Computed values

Li2AuGa intermetallic (No. 216); DFT (r2SCAN); formation energy: -0.53 eV/atom